DFT results

amorphous phase of In-Ga-Zn-O with 10:1:1 cation stoichiometry, In atom (neighbours O at 2.13, 2.16, 2.19, 2.22 and 2.24 Å; H at 1.94 Å; nearest metal In at 3.18 Å; 1.94 Å from the defect) at an O vacancy holding two H (charge 0; as two H on metals; the missing O was bonded to 3 In and 1 Zn; nearest metals In at 2.1 Å, In at 2.2 Å, Zn at 2.3 Å, In at 3.1 Å and In at 3.2 Å)
functional: r2SCAN ΔSCF
remark: not checked against measurements; a learned potential made the glass
In 3d core-level shift (CLS) from the mean In binding energy in the pristine film: -0.23 eV

bixbyite indium oxide (space group #206), complex formed by hydrogen at an interstitial site and an oxygen self-interstitial, charge +1, atom: In with 7 O at 2.12 to 2.35 Å, 2.2 Å from the defect
functional: r2SCAN ΔSCF
remark: such values missed their lab check, which had only other elements
In 3d BE shift referenced to the same crystallographic site in the pristine host: 0.73 eV
In 3d BE shift referenced to the mean over In sites in the pristine host: 0.75 eV
initial-state contribution to the In 3d core-level shift relative to the same site in the perfect crystal: 0.70 eV
screening contribution to the In 3d binding-energy shift with respect to the corresponding site in the pristine crystal: 0.03 eV

β-gallium oxide (space group #12), complex formed by gallium-site indium and a gallium self-interstitial, charge +1, on the Ga site with 6 O at 1.94 to 2.07 Å, atom: In with 6 O at 2.09 to 2.22 Å, part of the defect
functional: PBEsol ΔSCF on r2SCAN geometries
remark: such values missed their lab check, which had only other elements
In 3d BE shift referenced to the indium-on-gallium defect with charge 0: 0.37 eV

amorphous phase of In-Ga-Zn-O with 5:1:6 cation stoichiometry, In atom (neighbours O at 2.12, 2.15, 2.17 and 2.26 Å; H at 1.85 Å; nearest metal Zn at 3.14 Å; 1.85 Å from the defect) at an O vacancy holding two H (charge 0; as two H on metals; the missing O was bonded to 1 In, 1 Ga and 1 Zn; nearest metals Zn at 1.9 Å, Ga at 1.9 Å, In at 2.3 Å, Zn at 3.4 Å and Zn at 3.5 Å)
functional: LAK ΔSCF on r2SCAN geometries
remark: not checked against measurements; a learned potential made the glass
In 3d core-level shift (CLS) from the mean In binding energy in the pristine film: 0.13 eV

amorphous phase of In-Ga-Zn-O with 4:1:1 cation stoichiometry, In atom (neighbours O at 2.00, 2.06, 2.14, 2.16 and 2.40 Å; nearest metal In at 3.04 Å; 2.34 Å from the defect) at an O vacancy (charge +2; the missing O was bonded to 1 In, 1 Ga and 2 Zn; nearest metals In at 2.3 Å, Zn at 2.4 Å, Zn at 2.5 Å, Ga at 3.1 Å and Zn at 3.2 Å)
functional: LAK ΔSCF on r2SCAN geometries
remark: not checked against measurements; a learned potential made the glass; includes a lasting rearrangement of the glass; without the cell's charged background, about 0.2 eV higher per unit of positive charge
In 3d core-level shift (CLS) from the mean In binding energy in the pristine film: 0.18 eV

amorphous In-Ga-Zn oxide (In:Ga:Zn = 1:3:6), In atom (with a share of the trapped electrons; neighbours O at 2.11, 2.24, 2.30 and 2.32 Å; nearest metal Zn at 2.89 Å; 1.76 Å from the defect) at an O vacancy (charge 0; the missing O was bonded to 1 In, 1 Ga and 1 Zn; nearest metals Ga at 1.7 Å, In at 1.8 Å, Zn at 2.5 Å, Zn at 3.3 Å and Zn at 3.5 Å)
functional: LAK ΔSCF on r2SCAN geometries
remark: not checked against measurements; a learned potential made the glass
In 3d core-level shift (CLS) from the mean In binding energy in the pristine film: -0.20 eV

amorphous In-Ga-Zn oxide (In:Ga:Zn = 3:1:2), In atom (neighbours O at 2.05, 2.15, 2.16 and 2.30 Å; H at 1.85 Å; nearest metal In at 3.22 Å; 1.85 Å from the defect) at an O vacancy holding two H (charge 0; as two H on metals; the missing O was bonded to 2 In, 1 Ga and 1 Zn; nearest metals In at 2.1 Å, In at 2.1 Å, Ga at 2.3 Å, Zn at 2.8 Å and Ga at 3.3 Å)
functional: HSE06 ΔSCF on r2SCAN geometries
remark: not checked against measurements; a learned potential made the glass; includes a lasting rearrangement of the glass
In 3d core-level shift (CLS) from the mean In binding energy in the pristine film: 0.11 eV

a-InGaZnO4 (low density, 5.53 g/cc), In atom (with a share of the trapped electrons; neighbours O at 2.15, 2.21 and 2.26 Å; nearest metal Zn at 3.05 Å; 1.56 Å from the defect) at an O vacancy (charge 0; the missing O was bonded to 2 In and 1 Zn; nearest metals In at 1.6 Å, In at 1.9 Å, Zn at 3.4 Å, Zn at 3.4 Å and Zn at 3.5 Å)
functional: r2SCAN ΔSCF
remark: not checked against measurements; a learned potential made the glass
In 3d core-level shift (CLS) from the mean In binding energy in the pristine film: -0.20 eV

amorphous indium gallium oxide with an atomic In:Ga ratio of 1:1, In atom (with a share of the trapped electrons; neighbours O at 2.10, 2.13, 2.28, 2.28 and 2.40 Å; nearest metal Ga at 2.76 Å; 1.99 Å from the defect) at an O vacancy (charge 0; the missing O was bonded to 3 In and 1 Ga; nearest metals Ga at 1.7 Å, In at 2.0 Å, In at 2.5 Å, In at 2.7 Å and In at 3.2 Å)
functional: LAK ΔSCF on r2SCAN geometries
remark: not checked against measurements; a learned potential made the glass; it may ionize in a larger cell
In 3d core-level shift (CLS) from the mean In binding energy in the pristine film: -0.87 eV

amorphous phase of In-Ga-Zn-O with 3:1:1 cation stoichiometry, random atom, pristine
functional: r2SCAN ΔSCF
remark: not checked against measurements; a learned potential made the glass
ΔEB(In 3d) relative to the In average in the defect-free film (mean of 8 sites): 0.00 eV
minimum ΔEB(In 3d) over 8 sites, referenced to the mean for In in the defect-free film: -0.37 eV
XPS binding-energy shift of In 3d from the indium average in the defect-free film (highest value among 8 sites): 0.43 eV
1-standard-deviation spread of the In 3d XPS chemical shift over 8 sites: 0.29 eV
ΔEB(In 3d) relative to the In average in the defect-free film (mean of the 4 sites coordinated to 5 O): 0.15 eV
ΔEB(In 3d) relative to the In average in the defect-free film (mean of the 4 sites coordinated to 6 O): -0.14 eV

amorphous phase of In-Ga-Zn-O with 2:1:1 cation stoichiometry, In atom (with a share of the trapped electrons; neighbours O at 2.12, 2.18, 2.20 and 2.33 Å; nearest metal In at 2.98 Å; 1.92 Å from the defect) at an O vacancy (charge 0; the missing O was bonded to 4 In; nearest metals In at 1.7 Å, In at 1.9 Å, In at 2.4 Å, In at 2.7 Å and In at 3.6 Å)
functional: HSE06 ΔSCF on r2SCAN geometries
remark: not checked against measurements; a learned potential made the glass
In 3d core-level shift (CLS) from the mean In binding energy in the pristine film: 0.00 eV

amorphous indium zinc oxide with an atomic In:Zn ratio of 1:1, In atom (neighbours O at 2.14, 2.17, 2.25, 2.32 and 2.41 Å; H at 1.81 Å; nearest metal Zn at 3.06 Å; 1.81 Å from the defect) at an O vacancy holding two H (charge 0; as two H on metals; the missing O was bonded to 4 In; nearest metals In at 2.1 Å, In at 2.2 Å, In at 2.2 Å, In at 2.3 Å and Zn at 3.5 Å)
functional: HSE06 ΔSCF on r2SCAN geometries
remark: not checked against measurements; a learned potential made the glass
In 3d core-level shift (CLS) from the mean In binding energy in the pristine film: -0.11 eV

amorphous In-Ga-Zn oxide (In:Ga:Zn = 3:2:1), In atom (neighbours O at 2.12, 2.15, 2.21 and 2.28 Å; H at 1.73 Å; nearest metal In at 3.28 Å; 1.73 Å from the defect) at interstitial H (charge -1; as H on metal; nearest metals In at 1.7 Å, Zn at 2.8 Å, In at 3.1 Å, Ga at 3.2 Å and Ga at 3.2 Å)
functional: HSE06 ΔSCF on r2SCAN geometries
remark: not checked against measurements; a learned potential made the glass; usually not the lowest form at this charge; without the cell's charged background, about 0.2 eV higher per unit of positive charge
In 3d core-level shift (CLS) from the mean In binding energy in the pristine film: -0.52 eV

amorphous phase of In-Ga-Zn-O with 1:1:2 cation stoichiometry, In atom (neighbours O at 2.14, 2.22, 2.27, 2.37 and 2.45 Å; H at 1.81 Å; nearest metal Zn at 3.09 Å; 1.81 Å from the defect) at an O vacancy holding one H (charge -1; as H on metal; the missing O was bonded to 2 In and 2 Zn; nearest metals Zn at 1.6 Å, In at 1.9 Å, Zn at 2.3 Å, In at 2.8 Å and Zn at 3.5 Å)
functional: r2SCAN ΔSCF
remark: not checked against measurements; a learned potential made the glass; metals trap two of the electrons, and in HSE06 such forms are almost never as stable as charge +1; without the cell's charged background, about 0.2 eV higher per unit of positive charge
In 3d core-level shift (CLS) from the mean In binding energy in the pristine film: 0.15 eV

amorphous indium gallium oxide with an atomic In:Ga ratio of 3:1, random atom, pristine
functional: r2SCAN ΔSCF
remark: not checked against measurements; a learned potential made the glass
ΔEB(In 3d) relative to the In average in the defect-free film (mean of 8 sites): 0.01 eV
minimum ΔEB(In 3d) over 8 sites, referenced to the mean for In in the defect-free film: -0.32 eV
XPS binding-energy shift of In 3d from the indium average in the defect-free film (highest value among 8 sites): 0.35 eV
1-standard-deviation spread of the In 3d XPS chemical shift over 8 sites: 0.23 eV
ΔEB(In 3d) relative to the In average in the defect-free film (mean of the 5 sites coordinated to 5 O): 0.07 eV
ΔEB(In 3d) relative to the In average in the defect-free film (mean of the 3 sites coordinated to 6 O): -0.09 eV

amorphous HfO2 film on amorphous InGaZnO4, In atom (bonded to 5 O at 2.08 to 2.18 Å; 2.6 Å from the defect's centre; 4.5 Å into the amorphous InGaZnO4 from the interface) at an O vacancy (charge 0; 5.2 Å into the amorphous InGaZnO4 from the interface) in a stack
functional: r2SCAN ΔSCF on HSE06 geometries
remark: atoms' shifts narrowly missed their lab check; one small model of the interface
In 3d binding energy shift relative to the average inside the defect-free amorphous InGaZnO4: 0.01 eV